DFT results

| compound | space group | method | remark | mixing enthalpy with respect to P4/mmm Cs2PbCdBr6 and P4/mmm Cs2PbCdCl6 [meV per atom] |
|---|---|---|---|---|
| orthorhombic BrCdCl5Cs2Pb | Pmmm | LDA | doubtful: it includes the strain energy of another functional's geometry | -2.905 |
| orthorhombic Br5CdClCs2Pb | Pmmm | r²SCAN | doubtful: the cell and its end members may not have kept one structure | 11.76 |